Simulation summary

collision-limit rate theory on ωB97M-V//ωB97X-D3(BJ) run on the gas-phase reaction MoO2Br2 + Si(OSiH3)3 → MoOBr2 + Si(O)(OSiH3)3, second reactant: a molecular model of an E′ centre, which is a threefold Si with an unpaired electron; surface modeled: silica (remark: not checked against measurements; no saddle was found, and the real rate may be far lower; the pair has a much lower bound form, so the molecule may stay on the site instead; the pair may be trapped as a complex) finished: log₁₀ of the upper-bound fraction of reactive collisions at 100 °C (infinite-pressure limit) = -6.1, log₁₀ of the upper-bound fraction of reactive collisions at 200 °C (infinite-pressure limit) = -4.6, log₁₀ of the upper-bound fraction of reactive collisions at 300 °C (infinite-pressure limit) = -3.6, log₁₀ of the upper-bound fraction of reactive collisions at 400 °C (infinite-pressure limit) = -2.9
collision-limit rate theory on ωB97M-V//ωB97X-D3(BJ) run on ligand redistribution ZnCl2(g) + BH3(g) → ZnHCl(g) + BH2Cl(g) (remark: not checked against measurements; no saddle was found, and the real rate may be far lower) finished: log₁₀ of the upper-bound fraction of reactive collisions at 100 °C (infinite-pressure limit) = -0.7, log₁₀ of the upper-bound fraction of reactive collisions at 200 °C (infinite-pressure limit) = -0.5, log₁₀ of the upper-bound fraction of reactive collisions at 300 °C (infinite-pressure limit) = -0.4, log₁₀ of the upper-bound fraction of reactive collisions at 400 °C (infinite-pressure limit) = -0.3
collision-limit rate theory on ωB97M-V//ωB97X-D3(BJ) run on ligand redistribution Ta(CH3)3Cl2(g) + BH3(g) → TaH(CH3)3Cl(g) + BH2Cl(g) (remark: not checked against measurements; no saddle was found, and the real rate may be far lower) finished: log₁₀ of the upper-bound fraction of reactive collisions at 100 °C (infinite-pressure limit) = -10.2, log₁₀ of the upper-bound fraction of reactive collisions at 200 °C (infinite-pressure limit) = -7.8, log₁₀ of the upper-bound fraction of reactive collisions at 300 °C (infinite-pressure limit) = -6.1, log₁₀ of the upper-bound fraction of reactive collisions at 400 °C (infinite-pressure limit) = -5.0
collision-limit rate theory on ωB97M-V//ωB97X-D3(BJ) run on gas-phase ligand exchange CoCp2 + AlH3 → CoHCp + AlH2Cp (remark: not checked against measurements; no saddle was found, and the real rate may be far lower; needs a change of spin, so may be far slower) finished: log10 of an upper bound on the reaction probability per collision (100 °C, quartet path, high-pressure limit) = -6.9, log10 of an upper bound on the reaction probability per collision (200 °C, quartet path, high-pressure limit) = -4.8, log10 of an upper bound on the reaction probability per collision (300 °C, quartet path, high-pressure limit) = -3.4, log10 of an upper bound on the reaction probability per collision (400 °C, quartet path, high-pressure limit) = -2.4
collision-limit rate theory on ωB97M-V//ωB97X-D3(BJ) run on the gas-phase ligand exchange CuI + AlH3 → CuH + AlH2I (remark: not checked against measurements; no saddle was found, and the real rate may be far lower; the pair may be trapped as a complex) finished: log₁₀ of the upper-bound fraction of reactive collisions at 100 °C (infinite-pressure limit) = -1.6, log₁₀ of the upper-bound fraction of reactive collisions at 200 °C (infinite-pressure limit) = -1.3, log₁₀ of the upper-bound fraction of reactive collisions at 300 °C (infinite-pressure limit) = -1.0, log₁₀ of the upper-bound fraction of reactive collisions at 400 °C (infinite-pressure limit) = -0.9
collision-limit rate theory on ωB97M-V//ωB97X-D3(BJ) run on reaction of InF3 with CH3OH to form In(CH3O)F2 and HF in the gas phase (remark: this method missed its lab check on rates; no saddle was found, and the real rate may be far lower) finished: log₁₀ of the upper-bound fraction of reactive collisions at 100 °C (infinite-pressure limit) = -3.4, log₁₀ of the upper-bound fraction of reactive collisions at 200 °C (infinite-pressure limit) = -2.8, log₁₀ of the upper-bound fraction of reactive collisions at 300 °C (infinite-pressure limit) = -2.3, log₁₀ of the upper-bound fraction of reactive collisions at 400 °C (infinite-pressure limit) = -2.0
collision-limit rate theory on ωB97M-V//ωB97X-D3(BJ) run on ligand redistribution YCl3(g) + Si2H6(g) → YHCl2(g) + SiH3SiH2Cl(g) (remark: not checked against measurements; no saddle was found, and the real rate may be far lower) finished: log₁₀ of the upper-bound fraction of reactive collisions at 100 °C (infinite-pressure limit) = -18.5, log₁₀ of the upper-bound fraction of reactive collisions at 200 °C (infinite-pressure limit) = -14.2, log₁₀ of the upper-bound fraction of reactive collisions at 300 °C (infinite-pressure limit) = -11.4, log₁₀ of the upper-bound fraction of reactive collisions at 400 °C (infinite-pressure limit) = -9.5
collision-limit rate theory on ωB97M-V//ωB97X-D3(BJ) run on reaction of NiCl2 with N2H4 to form Ni(NH2NH)Cl and HCl in the gas phase (remark: this method missed its lab check on rates; no saddle was found, and the real rate may be far lower; a ground state's spin is unsure; the pair may be trapped as a complex) finished: log₁₀ of the upper-bound fraction of reactive collisions at 100 °C (infinite-pressure limit) = -6.5, log₁₀ of the upper-bound fraction of reactive collisions at 200 °C (infinite-pressure limit) = -5.0, log₁₀ of the upper-bound fraction of reactive collisions at 300 °C (infinite-pressure limit) = -4.0, log₁₀ of the upper-bound fraction of reactive collisions at 400 °C (infinite-pressure limit) = -3.3
collision-limit rate theory on ωB97M-V//ωB97X-D3(BJ) run on ligand redistribution NbF5(g) + Al(CH3)2Cl(g) → NbClF4(g) + Al(CH3)2F(g) (remark: not checked against measurements; no saddle was found, and the real rate may be far lower; the pair may be trapped as a complex) finished: log₁₀ of the upper-bound fraction of reactive collisions at 100 °C (infinite-pressure limit) = -0.7, log₁₀ of the upper-bound fraction of reactive collisions at 200 °C (infinite-pressure limit) = -0.5, log₁₀ of the upper-bound fraction of reactive collisions at 300 °C (infinite-pressure limit) = -0.4, log₁₀ of the upper-bound fraction of reactive collisions at 400 °C (infinite-pressure limit) = -0.4
collision-limit rate theory on ωB97M-V//ωB97X-D3(BJ) run on ligand redistribution TiF4(g) + BH3(g) → TiHF3(g) + BH2F(g) (remark: not checked against measurements; no saddle was found, and the real rate may be far lower) finished: log₁₀ of the upper-bound fraction of reactive collisions at 100 °C (infinite-pressure limit) = -4.4, log₁₀ of the upper-bound fraction of reactive collisions at 200 °C (infinite-pressure limit) = -3.3, log₁₀ of the upper-bound fraction of reactive collisions at 300 °C (infinite-pressure limit) = -2.5, log₁₀ of the upper-bound fraction of reactive collisions at 400 °C (infinite-pressure limit) = -2.0
collision-limit rate theory on ωB97M-V//ωB97X-D3(BJ) run on ligand redistribution Ti(CH3)Cl3(g) + AlH3(g) → TiH(CH3)Cl2(g) + AlH2Cl(g) (remark: not checked against measurements; no saddle was found, and the real rate may be far lower) finished: log₁₀ of the upper-bound fraction of reactive collisions at 100 °C (infinite-pressure limit) = -1.3, log₁₀ of the upper-bound fraction of reactive collisions at 200 °C (infinite-pressure limit) = -0.8, log₁₀ of the upper-bound fraction of reactive collisions at 300 °C (infinite-pressure limit) = -0.5, log₁₀ of the upper-bound fraction of reactive collisions at 400 °C (infinite-pressure limit) = -0.3
collision-limit rate theory on ωB97M-V//ωB97X-D3(BJ) run on gas-phase ligand exchange Ni(CH2CHCH2)Cp + Al(CH3)2Cl → NiCpCl + Al(CH2CHCH2)(CH3)2 (remark: not checked against measurements; no saddle was found, and the real rate may be far lower; one step's saddle wasn't found in DFT; needs a change of spin, so may be far slower) finished: log10 of an upper bound on the reaction probability per collision (100 °C, triplet path, high-pressure limit) = -10.6, log10 of an upper bound on the reaction probability per collision (200 °C, triplet path, high-pressure limit) = -8.2, log10 of an upper bound on the reaction probability per collision (300 °C, triplet path, high-pressure limit) = -6.6, log10 of an upper bound on the reaction probability per collision (400 °C, triplet path, high-pressure limit) = -5.5
collision-limit rate theory on ωB97M-V//ωB97X-D3(BJ) run on bimolecular oxidative-addition reaction between Co(CH2CHCH2)(CO)2(g) and SiH2Cl2(g) producing CoH(CH2CHCH2)(SiHCl2)(CO)2(g) (remark: this method missed its lab check on rates; no saddle was found, and the real rate may be far lower; a species has a lower, rearranged form; may be far slower at low pressure; the bond is only partly broken in the product) finished: log₁₀ of the upper-bound fraction of reactive collisions at 200 °C (infinite-pressure limit) = -0.4, log₁₀ of the upper-bound fraction of reactive collisions at 300 °C (infinite-pressure limit) = -1.2, log₁₀ of the upper-bound fraction of reactive collisions at 400 °C (infinite-pressure limit) = -1.8
ωB97M-V//ωB97X-D3(BJ) run on ligand redistribution B(CH3)3(g) + AlH3(g) → BH(CH3)2(g) + AlH2(CH3)(g) (remark: not checked against measurements; no saddle was found, and the real rate may be far lower) finished: log₁₀ of the upper-bound fraction of reactive collisions at 100 °C (infinite-pressure limit) = -0.1, log₁₀ of the upper-bound fraction of reactive collisions at 200 °C (infinite-pressure limit) = -0.1
collision-limit rate theory on ωB97M-V//ωB97X-D3(BJ) run on the gas-phase ligand exchange AlF3 + BH3 → AlHF2 + BH2F (remark: not checked against measurements; no saddle was found, and the real rate may be far lower) finished: log₁₀ of the upper-bound fraction of reactive collisions at 100 °C (infinite-pressure limit) = -0.9, log₁₀ of the upper-bound fraction of reactive collisions at 200 °C (infinite-pressure limit) = -0.6, log₁₀ of the upper-bound fraction of reactive collisions at 300 °C (infinite-pressure limit) = -0.4, log₁₀ of the upper-bound fraction of reactive collisions at 400 °C (infinite-pressure limit) = -0.3
collision-limit rate theory on ωB97M-V//ωB97X-D3(BJ) run on ligand redistribution TiCl4(g) + AlI3(g) → TiCl3I(g) + AlClI2(g) (remark: not checked against measurements; no saddle was found, and the real rate may be far lower) finished: log₁₀ of the upper-bound fraction of reactive collisions at 100 °C (infinite-pressure limit) = -0.1, log₁₀ of the upper-bound fraction of reactive collisions at 200 °C (infinite-pressure limit) = -0.1, log₁₀ of the upper-bound fraction of reactive collisions at 300 °C (infinite-pressure limit) = -0.1, log₁₀ of the upper-bound fraction of reactive collisions at 400 °C (infinite-pressure limit) = -0.1
collision-limit rate theory on ωB97M-V//ωB97X-D3(BJ) run on gas-phase reaction Al(CH3CH(CH3)O)(CH3)2 + B(OH)(OSiH3)2 → Al(OB(OSiH3)2)(CH3)2 + CH3CH(CH3)OH, second reactant: a molecular model of boron's hydroxyl; surface modeled: silica (remark: not checked against measurements; no saddle was found, and the real rate may be far lower; the pair has a much lower bound form, so the molecule may stay on the site instead; the new group bends back onto the metal, which a surface may not allow) finished: log₁₀ of the upper-bound fraction of reactive collisions at 200 °C (infinite-pressure limit) = -0.1, log₁₀ of the upper-bound fraction of reactive collisions at 300 °C (infinite-pressure limit) = -0.1, log₁₀ of the upper-bound fraction of reactive collisions at 400 °C (infinite-pressure limit) = -0.2
collision-limit rate theory on ωB97M-V//ωB97X-D3(BJ) run on the gas-phase ligand exchange Ti(CH3)Cl3 + BH3 → TiH(CH3)Cl2 + BH2Cl (remark: not checked against measurements; no saddle was found, and the real rate may be far lower; the pair may be trapped as a complex) finished: log₁₀ of the upper-bound fraction of reactive collisions at 100 °C (infinite-pressure limit) = -10.3, log₁₀ of the upper-bound fraction of reactive collisions at 200 °C (infinite-pressure limit) = -7.9, log₁₀ of the upper-bound fraction of reactive collisions at 300 °C (infinite-pressure limit) = -6.3, log₁₀ of the upper-bound fraction of reactive collisions at 400 °C (infinite-pressure limit) = -5.1
collision-limit rate theory on ωB97M-V//ωB97X-D3(BJ) run on reaction of ZnCl2 with CH3OH to form Zn(CH3O)Cl and HCl in the gas phase (remark: this method missed its lab check on rates; no saddle was found, and the real rate may be far lower) finished: log₁₀ of the upper-bound fraction of reactive collisions at 100 °C (infinite-pressure limit) = -13.0, log₁₀ of the upper-bound fraction of reactive collisions at 200 °C (infinite-pressure limit) = -10.2, log₁₀ of the upper-bound fraction of reactive collisions at 300 °C (infinite-pressure limit) = -8.4, log₁₀ of the upper-bound fraction of reactive collisions at 400 °C (infinite-pressure limit) = -7.2
collision-limit rate theory on ωB97M-V//ωB97X-D3(BJ) run on ligand redistribution ScCl3(g) + AlH3(g) → ScHCl2(g) + AlH2Cl(g) (remark: not checked against measurements; no saddle was found, and the real rate may be far lower; the pair may be trapped as a complex) finished: log₁₀ of the upper-bound fraction of reactive collisions at 100 °C (infinite-pressure limit) = -5.9, log₁₀ of the upper-bound fraction of reactive collisions at 200 °C (infinite-pressure limit) = -4.4, log₁₀ of the upper-bound fraction of reactive collisions at 300 °C (infinite-pressure limit) = -3.3, log₁₀ of the upper-bound fraction of reactive collisions at 400 °C (infinite-pressure limit) = -2.6